Computed values

r²SCAN+rVV10 with HSE06 band edges predicts that a film of Fm-3m Au(111) on P4<sub>2</sub>/ncm AuI(001) (remark: this method failed a lab check: a barrier's change between two metals on one substrate) has an n-type Schottky barrier height of 1.45 eV and a p-type Schottky barrier height of 0.649 eV.

r²SCAN+rVV10 with HSE06 band edges predicts that a film of Fm-3m Al(110) on P-3m1 ThCu<sub>2</sub>P<sub>2</sub>(0001) (remark: this method failed a lab check: a barrier's change between two metals on one substrate) has an n-type Schottky barrier height of -0.198 eV and a p-type Schottky barrier height of 0.548 eV.

r²SCAN+rVV10 with HSE06 band edges gives a film of Fm-3m Th(111) on 4H SiC(0001)A (remark: this method failed a lab check: a barrier's change between two metals on one substrate) an n-type Schottky barrier height of 1.66 eV and a p-type Schottky barrier height of 1.48 eV.

r²SCAN+rVV10 with HSE06 band edges predicts that a film of P6<sub>3</sub>/mmc Ti<sub>3</sub>Al(10-10) on R3m GeTe(11-20) (remark: this method failed a lab check: a barrier's change between two metals on one substrate) has an n-type Schottky barrier height of 0.674 eV.

r²SCAN+rVV10 with HSE06 band edges predicts that Pm-3m VIr3(100) on P4/nmm BiOCl(001) (remark: this method failed a lab check: a barrier's change between two metals on one substrate) has an n-type Schottky barrier height of 0.179 eV and a p-type Schottky barrier height of 3.18 eV.

r²SCAN+rVV10 with HSE06 band edges predicts that I4/mcm W5Si3(110) on P-4m2 AlInAs2(100) [zincblende (110)] (remark: this method failed a lab check: a barrier's change between two metals on one substrate) has an n-type Schottky barrier height of 0.393 eV and a p-type Schottky barrier height of 1.01 eV.

r²SCAN+rVV10 with HSE06 band edges predicts that the Pd(001)/A-type sesquioxide-type La<sub>2</sub>O<sub>3</sub>(0001) interface has an n-type Schottky barrier height of 2.67 eV.

r²SCAN+rVV10 with HSE06 band edges predicts that a film of Fm-3m TiN(100) on P2/c GdTaO<sub>4</sub>(010) (remark: this method failed a lab check: a barrier's change between two metals on one substrate; 4f levels left out) has an n-type Schottky barrier height of 0.465 eV and a p-type Schottky barrier height of 5.14 eV.

r²SCAN+rVV10 with HSE06 band edges predicts that a film of P6<sub>3</sub>mc Ru<sub>7</sub>B<sub>3</sub>(0001) on P-3m1 AgScSe<sub>2</sub>(0001), lattice match 3 (remark: this method failed a lab check: a barrier's change between two metals on one substrate) has an n-type Schottky barrier height of 0.560 eV and a p-type Schottky barrier height of 0.791 eV.

r²SCAN+rVV10 with HSE06 band edges predicts that ML MoSi<sub>2</sub>N<sub>4</sub> supported on NiSi<sub>2</sub>(110) (remark: this method failed a lab check: a barrier's change between two contacts, against spectra) has an n-type Schottky barrier height of 0.931 eV and a p-type Schottky barrier height of 1.45 eV.

r²SCAN+rVV10 with HSE06 band edges gives a film of Pnnm NiSb<sub>2</sub>(101) on Fddd RuGa<sub>2</sub>(010) (remark: this method failed a lab check: a barrier's change between two metals on one substrate) an n-type Schottky barrier height of 0.907 eV and a p-type Schottky barrier height of -0.318 eV.

r²SCAN+rVV10 with HSE06 band edges predicts that I4/mcm CoSn2(100) on P63/mmc MoS2(0001) (remark: this method failed a lab check: a barrier's change between two metals on one substrate) has an n-type Schottky barrier height of 0.492 eV and a p-type Schottky barrier height of 0.954 eV.

r²SCAN+rVV10 with HSE06 band edges predicts that a film of P4<sub>2</sub>/mnm TaO<sub>2</sub>(100) on I-43d Bi<sub>4</sub>Si<sub>3</sub>O<sub>12</sub>(110) (remark: this method failed a lab check: a barrier's change between two metals on one substrate) has an n-type Schottky barrier height of 1.46 eV and a p-type Schottky barrier height of 3.38 eV.

r²SCAN+rVV10 with HSE06 band edges predicts that a film of Fm-3m Pb(110) on P2<sub>1</sub>/c As<sub>2</sub>Se<sub>3</sub>(010) (remark: this method failed a lab check: a barrier's change between two metals on one substrate) has an n-type Schottky barrier height of 0.697 eV and a p-type Schottky barrier height of 1.27 eV.

r²SCAN with HSE06 band edges gives a HfSi<sub>2</sub>/ZnS(110) Schottky contact (remark: this method failed a lab check: a barrier's change between two contacts on one III–V crystal; this method failed a lab check: a barrier's change between two nitrides or other such compounds on Si or Ge) an n-type Schottky barrier height of 1.15 eV and a p-type Schottky barrier height of 2.21 eV.

r²SCAN+rVV10 with HSE06 band edges predicts that a film of P6<sub>3</sub>/mmc C(0001) on R-3m CsICl<sub>2</sub>(11-20) (remark: this method failed a lab check: a barrier's change between two metals on one substrate) has an n-type Schottky barrier height of 1.34 eV and a p-type Schottky barrier height of 1.87 eV.

r²SCAN+rVV10 with HSE06 band edges predicts that Fm-3m NdS(100) on I-42m Cu2CdSnTe4(001) (remark: this method failed a lab check: a barrier's change between two metals on one substrate; 4f levels left out) has an n-type Schottky barrier height of 0.487 eV and a p-type Schottky barrier height of 0.0250 eV.

r²SCAN+rVV10 with HSE06 band edges gives a film of Fm-3m Cu(100) on C2/m Sb<sub>2</sub>AsS<sub>2</sub>(20-1) (remark: this method failed a lab check: a barrier's change between two metals on one substrate) an n-type Schottky barrier height of 0.401 eV and a p-type Schottky barrier height of 0.205 eV.

r²SCAN+rVV10 with HSE06 band edges predicts that a film of Fm-3m Au(111) on R-3m RbNdSe<sub>2</sub>(10-14), lattice match 2 (remark: this method failed a lab check: a barrier's change between two metals on one substrate; 4f levels left out) has an n-type Schottky barrier height of 1.23 eV and a p-type Schottky barrier height of 1.28 eV.

r²SCAN+rVV10 with HSE06 band edges predicts that Fm-3m Co2FeGa(100) on Pa-3 PtP2(100) (remark: this method failed a lab check: a barrier's change between two metals on one substrate) has an n-type Schottky barrier height of 0.848 eV and a p-type Schottky barrier height of 0.909 eV.

r²SCAN+rVV10 with HSE06 band edges gives a film of Cmcm ZrSi<sub>2</sub>(010) on F-43m InAs(110) (remark: this method failed a lab check: a barrier's change between two metals on one substrate) an n-type Schottky barrier height of -0.256 eV and a p-type Schottky barrier height of 0.547 eV.

r²SCAN+rVV10 with HSE06 band edges predicts that a film of Fm-3m Al(111) on P6<sub>3</sub>/mmc Zr<sub>2</sub>N<sub>2</sub>S(0001) (remark: this method failed a lab check: a barrier's change between two metals on one substrate) has an n-type Schottky barrier height of -0.0959 eV and a p-type Schottky barrier height of 1.53 eV.

r²SCAN+rVV10 with HSE06 band edges predicts that a film of Fm-3m TiN(100) on P-3m1 Ge<sub>2</sub>As<sub>2</sub>Te<sub>5</sub>(0001) (remark: this method failed a lab check: a barrier's change between two metals on one substrate) has an n-type Schottky barrier height of -0.121 eV and a p-type Schottky barrier height of 0.572 eV.

r²SCAN+rVV10 with HSE06 band edges gives a film of Im-3m Mo(110) on I4<sub>1</sub>/amd BaCu<sub>2</sub>O<sub>2</sub>(001) (remark: this method failed a lab check: a barrier's change between two metals on one substrate) an n-type Schottky barrier height of 0.443 eV and a p-type Schottky barrier height of 2.14 eV.

r²SCAN+rVV10 with HSE06 band edges predicts that a film of P-3m1 ZrTe<sub>2</sub>(0001) on P4/mbm RbAlF<sub>4</sub>(001) (remark: this method failed a lab check: a barrier's change between two metals on one substrate) has an n-type Schottky barrier height of 7.05 eV and a p-type Schottky barrier height of 2.61 eV.

r²SCAN+rVV10 with HSE06 band edges predicts that P4/mbm Hf3Si2(110) on R-3m SnSb2Te4(0001) (remark: this method failed a lab check: a barrier's change between two metals on one substrate) has an n-type Schottky barrier height of -0.0351 eV and a p-type Schottky barrier height of 0.253 eV.

r²SCAN+rVV10 with HSE06 band edges gives a film of P4<sub>2</sub>/mnm MoO<sub>2</sub>(001) on P2/c ScTaO<sub>4</sub>(010) (remark: this method failed a lab check: a barrier's change between two metals on one substrate) an n-type Schottky barrier height of 2.00 eV and a p-type Schottky barrier height of 3.80 eV.

r²SCAN+rVV10 with HSE06 band edges gives a film of I4/mcm Mo<sub>2</sub>B(211) on Fm-3m GeTe(100) (remark: this method failed a lab check: a barrier's change between two metals on one substrate) an n-type Schottky barrier height of 0.273 eV and a p-type Schottky barrier height of 0.00874 eV.

r²SCAN+rVV10 with HSE06 band edges predicts that P63/mmc Co(0001) on R-3 MgPSe3(0001) (remark: this method failed a lab check: a barrier's change between two metals on one substrate) has an n-type Schottky barrier height of 1.56 eV and a p-type Schottky barrier height of 1.44 eV.

r²SCAN+rVV10 with HSE06 band edges gives the TiN(001)/orthorhombic perovskite-type NaTaO<sub>3</sub>(120) interface an n-type Schottky barrier height of -0.271 eV.

r²SCAN with HSE06 band edges gives an IrSi/InP(001) Schottky contact (remark: this method failed a lab check: a barrier's change between two contacts on one III–V crystal; this method failed a lab check: a barrier's change between two nitrides or other such compounds on Si or Ge) an n-type Schottky barrier height of 0.298 eV and a p-type Schottky barrier height of 1.04 eV.

r²SCAN+rVV10 with HSE06 band edges predicts that a film of I4<sub>1</sub>/amd Sn(110) on I4/mmm Rb<sub>2</sub>HgO<sub>2</sub>(001) (remark: this method failed a lab check: a barrier's change between two metals on one substrate) has an n-type Schottky barrier height of 1.49 eV and a p-type Schottky barrier height of 1.90 eV.